Calculated properties

| crystal | symmetry | case | method | remark | result |
|---|---|---|---|---|---|
| Mg2PdAg | P4/mmm | Li substituting for Ag, 1 in 8 | PBEsol | doubtful: it includes the strain energy of another functional's geometry | substitutional energy 0.2 eV |
| W₂PN₃ | No. 8 | - | r2SCAN | - | calculated E_gap 0.7 eV |
| Ti₄PdPt₃Sn₄ | No. 215 | - | r2SCAN | - | a-axis lattice constant 6.189 Å; mass density 9.512 g cm⁻³; mean distance to the closest neighbouring atom 2.663 Å; average nearest-neighbor distance around Sn (CN = 4) 2.680 Å |
| InCu3O2 | R-3m | (0001) surface, 13.1 Å film | PBE | - | electron affinity χ 3.9 eV |